Calculated properties

Experiment gives AlN (F-43m) a band gap of 5.34 eV (zinc blende, indirect). We ran HSE06 on aluminum nitride (AlN) (F-43m) and found that its calculated bandgap is 4.61 eV.
When Mo4S3Se5 (P3m1) (P3m1 order with 30% unlike pairs) is calculated with HSE06@PBE, the calculated bandgap is 1.01 eV.
We ran HSE06@PBE on a sheet of Bi5SbSe9 and found that its calculated bandgap is 1.26 eV.
We ran HSE06 on Ti2N2ClBr (Pmm2) (-1.5% biaxial strain in the (001) plane) and found that its calculated bandgap is 1.63 eV.
When Ba2AlNbO6 (P4/mmm) is calculated with PBEsol+U, the calculated bandgap is 0.28 eV.
We ran PBEsol on Ga4As3Bi (Pmm2) (+1.5% biaxial strain in the (001) plane, other dimensions held) and found that its calculated bandgap is 0.00 eV.
We ran r²SCAN on Ti3SnO8 (C2/m) (+1.2% biaxial strain in the (001) plane) and found that its calculated bandgap is 2.15 eV.
We ran PBE on zincblende tin carbide and found that its calculated bandgap is 0.64 eV.